DFT results

triclinic In2GaAs2Sb (No. 1), tin-for-gallium substitution (SnGa) (next to 3 As and 1 Sb), 1 in 6 by r2SCAN => calculated E_gap (HOMO-LUMO) 0.000 eV
xenotime-type ScAsO4, (110) facet, 4.8 Å film by SCAN => ionization potential (IP) 8.24 eV
rhombohedral Ag2PbMnCl6 (No. 148), neutral chlorine self-interstitial (Cl_i), 30-atom cell by PBEsol => net spin magnetisation per cell 14 μB, maximum local spin moment 4.389 μB
MnAu2Zn, (110)-oriented slab, about 9 Å thick, with Pd for the outermost Au by PBEsol => average nearest-neighbor distance ⟨d_NN⟩ 2.624 angstrom, thickness between the outermost atoms 6.663 angstrom, separation between a replacement atom and the closest atom in the rest of the thin film 2.556 angstrom